crystal & symmetry & case & theory & result \\
\hline
monoclinic Sc4FeTe & C2/c & (001) face, 10.1 Å thin film & DFT-LDA & density of states within about 0.2 eV of the Fermi level 1.068 states/eV per atom \\
tetragonal VPd5Cu4 & P4/mmm & (110) face, 8.5 Å thin film & GGA-PBEsol & density of states within about 0.2 eV of the Fermi level 0.622 states/eV per atom; spin polarisation near the Fermi level 26.99 %; largest spin moment on one atom 1.672 μB \\
tetragonal Ti3GaC & P4/mbm & (100) face, 5.8 Å thin film & GGA-PBEsol & density of states within about 0.2 eV of the Fermi level 1.155 states/eV per atom \\
tetragonal La4YGa5 & P4/mmm & - & SOGGA & density of states within about 0.2 eV of the Fermi level 0.583 states/eV per atom \\
orthorhombic Fe2CoNi3 & Cmmm & (010) face, 15.7 Å thin film & r2SCAN+rVV10 & density of states within about 0.2 eV of the Fermi level 0.653 states/eV per atom; spin polarisation near the Fermi level -56.57 %; largest spin moment on one atom 3.260 μB \\
Ca5Zn4Ga & P4/mmm & (101) surface, 10.6 Å film & GGA-PBEsol & density of states within about 0.2 eV of the Fermi level 0.575 states/eV per atom \\
tetragonal V5RuFe4 & P4/mmm & - & TM & density of states within about 0.2 eV of the Fermi level 1.125 states/eV per atom; spin polarisation near the Fermi level 52.68 %; largest spin moment on one atom 1.252 μB \\
tetragonal Fe5Co3PtNi & P4mm & - & HSE06 hybrid DFT & density of states within about 0.2 eV of the Fermi level 0.219 states/eV per atom; spin polarisation near the Fermi level -5.73 %; largest spin moment on one atom 3.475 μB \\
orthorhombic SrFe2NAs & Cmcm & - & r2SCAN meta-GGA & density of states within about 0.2 eV of the Fermi level 0.652 states/eV per atom; shear modulus (Hill average) 82.12 GPa; Young's modulus (Hill average) 206.0 GPa; Poisson's ratio (Hill average) 0.254; longitudinal speed of sound in a polycrystal 6.061 km/s; transverse speed of sound in a polycrystal 3.480 km/s \\
Pd4P & I41/a & (110) surface, 5.4 Å film & v2-sregTM & density of states within about 0.2 eV of the Fermi level 0.445 states/eV per atom \\
orthorhombic Ta6WMo5 & Immm & (001) face, 20.3 Å thin film & r2SCAN meta-GGA & density of states within about 0.2 eV of the Fermi level 0.725 states/eV per atom \\
hexagonal manganese & P63/mmc & - & r2SCAN meta-GGA & density of states within about 0.2 eV of the Fermi level 1.234 states/eV per atom \\
rhombohedral Ni2Cu2Al3 & R3m & (11-20) face, 6.7 Å thin film & MS0 & density of states within about 0.2 eV of the Fermi level 0.649 states/eV per atom \\
tetragonal Ta5Ru & P4/mmm & (110) face, 6.8 Å thin film & HSE06 hybrid DFT & density of states within about 0.2 eV of the Fermi level 0.952 states/eV per atom \\
tetragonal Sc2N & I41/amd & (001) face, 9.5 Å thin film & DFT-LDA & density of states within about 0.2 eV of the Fermi level 0.971 states/eV per atom \\
rhombohedral La6IrCo & R-3 & - & vdW-DF-C09 & density of states within about 0.2 eV of the Fermi level 1.084 states/eV per atom \\